Calculations on a C–Cl defect pair (C_Si–Cl_C) in 4H-SiC (4H polytype, charge 0, spin 1/2, on the hexagonal site of C and the quasi-cubic site of Si, about Cs symmetry, nucleus: Si with 4 C at 1.88 to 1.89 Å, 2.65 Å from the atom with the most spin) with DD-PBE0 on HSE06 geometries yield a local spin population from Voronoi analysis of 0.055 electrons. Calculations on a Ca–Zr defect pair (Ca_Y–Zr_Y) in cubic Y2O3 (charge -1, spin 1/2, on the Y site with 6 O at a mean 2.28 Å and the Y site with 6 O at a mean 2.28 Å, about C1 symmetry, nucleus: Zr with 6 O at 2.14 to 2.29 Å, part of the defect and with the most spin) with DD-PBE0 on HSE06 geometries yield a local spin population from Voronoi analysis of 0.232 electrons. Calculations on Hf-site Y (Y_Hf) in ordered Hf0.5Zr0.5O2 (Pc) (polar orthorhombic phase, Hf and Zr in alternate (001) planes, charge +1, spin 1, about C1 symmetry, nucleus: Y with 7 O at 2.15 to 2.40 Å, part of the defect, 4.63 Å from the atom with the most spin) with HSE (remark: a lower, rearranged state exists; the defect's images may have set the spin's place) yield a local spin population from Voronoi analysis of 0.003 electrons, a site-projected net spin of p character (PAW sphere) of 0.006 electrons and a N_f↑ − N_f↓ in the atom's PAW sphere of 0.002 electrons. With HSE, we obtain for a Nb–Sc defect pair (Nb_Hf–Sc_Hf) in monoclinic HfO2 (charge +1, spin 1/2, about C1 symmetry, nucleus: Hf with 7 O at 2.03 to 2.23 Å, 2.15 Å from the atom with the most spin) a local spin population from Voronoi analysis of -0.012 electrons, a N_s↑ − N_s↓ in the atom's PAW sphere of -0.001 electrons, a site-projected net spin of p character (PAW sphere) of -0.001 electrons and a N_d↑ − N_d↓ in the atom's PAW sphere of -0.013 electrons. Calculations on an Al–C defect pair (Al_C–C_i) in cubic diamond (C) (charge 0, spin 1/2, about C1 symmetry, nucleus: C with 4 C at 1.33 to 1.48 Å, part of the defect, 1.33 Å from the atom with the most spin) with r2SCAN on HSE06 geometries yield a local spin population from Voronoi analysis of 0.003 electrons. With DD-PBE0 on HSE06 geometries, we obtain for Ti-site Co (Co_Ti) in tetragonal SrTiO3 (I4/mcm) (charge -1, spin 2, about C1 symmetry, nucleus: Ti with 6 O at 1.87 to 2.06 Å, 3.88 Å from the atom with the most spin) (remark: the ground state is unsure; some of the distortion may be the host's own) a local spin population from Voronoi analysis of 0.013 electrons. Calculations on Pt on Mg's site in MgO (Fm-3m) (charge -1, spin 1/2, about D4h symmetry, nucleus: Pt with 6 O at 2.24 to 2.45 Å, part of the defect and with the most spin) with PBEsol on HSE06 geometries yield a local spin population from Voronoi analysis of 0.690 electrons. Calculations on a Se–H defect pair (Se_Si–H_i) in Si (charge 0, spin 1/2, about C3v symmetry, nucleus: Si with 3 Si at 2.34 to 2.35 Å and 1 Se at 2.45 Å, with the most spin, mean of 3 alike) with PBEsol on HSE06 geometries (remark: the cell is far too small for this state) yield a local spin population from Voronoi analysis of 0.065 electrons. With DD-PBE0 on HSE06 geometries, we obtain for a Sb–vacancy defect pair (Sb_Ge–Vac_Ge) in Ge (at the measured lattice, charge 0, spin 1/2, about Cs symmetry, nucleus: Ge with 4 Ge at 2.45 to 2.49 Å, 5.98 Å from the atom with the most spin, mean of 2 alike) a local spin population from Voronoi analysis of 0.021 electrons. Calculations on a P–H defect pair (P_Si–H_i) in zircon-type HfSiO4 (charge -1, spin 1/2, about C1 symmetry, nucleus: Hf with 8 O at 2.09 to 2.33 Å, 3.76 Å from the atom with the most spin) with PBEsol on HSE06 geometries (remark: this charge is never the stable one) yield a local spin population from Voronoi analysis of 0.042 electrons. Calculations on Zr-site Pd (Pd_Zr) in baddeleyite (ZrO2) (charge -1, spin 1/2, about C1 symmetry, nucleus: Zr with 7 O at 2.00 to 2.32 Å, 3.94 Å from the atom with the most spin) with DD-PBE0 on HSE06 geometries yield a local spin population from Voronoi analysis of 0.010 electrons. Calculations on In-site Be (Be_In) in cubic In2O3 (charge +1, spin 1, on the In site with 6 O at a mean 2.19 Å, about C1 symmetry, nucleus: In with 6 O at 2.14 to 2.32 Å, 2.24 Å from the atom with the most spin) with r2SCAN on HSE06 geometries (remark: a lower, rearranged state exists) yield a local spin population from Voronoi analysis of -0.006 electrons. Calculations on Ti on Ga's site in zinc-blende GaP (F-43m) (charge 0, spin 1/2, about D2 symmetry, nucleus: Ti with 4 P at 2.42 to 2.43 Å, part of the defect and with the most spin) with HSE yield a local spin population from Voronoi analysis of 0.942 electrons, a N_s↑ − N_s↓ in the atom's PAW sphere of 0.009 electrons, a site-projected net spin of p character (PAW sphere) of 0.005 electrons and a N_d↑ − N_d↓ in the atom's PAW sphere of 0.818 electrons. Calculations on As-site Sn (Sn_As) in GaAs (gallium arsenide) (charge 0, spin 1/2, about C1 symmetry, nucleus: As with 4 Ga at 2.45 to 2.48 Å, 3.98 Å from the atom with the most spin) with r2SCAN on HSE06 geometries (remark: probably depends on the cell's size; sensitive to the k-mesh) yield a local spin population from Voronoi analysis of 0.049 electrons. Calculations on Al on Si's site next to Ga on Si's site in alpha-quartz SiO2 (P3221) (charge -1, spin 1/2, about C1 symmetry, nucleus: Si with 4 O at 1.58 to 1.63 Å, 3.67 Å from the atom with the most spin) with DD-PBE0 on HSE06 geometries yield a local spin population from Voronoi analysis of 0.000 electrons. Calculations on Au on Sn's site in rutile SnO2 (P42/mnm) (charge 0, spin 1/2, about C2h symmetry, nucleus: Sn with 6 O at 2.02 to 2.07 Å, 3.75 Å from the atom with the most spin, mean of 2 alike) with r2SCAN on HSE06 geometries yield a local spin population from Voronoi analysis of 0.002 electrons. Calculations on Nb on Si's site in beta-Si3N4 (P63/m) (charge -1, spin 1, about Cs symmetry, nucleus: Si with 4 N at 1.66 to 1.76 Å, 3.03 Å from the atom with the most spin, mean of 2 alike) with r2SCAN on HSE06 geometries yield a local spin population from Voronoi analysis of 0.019 electrons.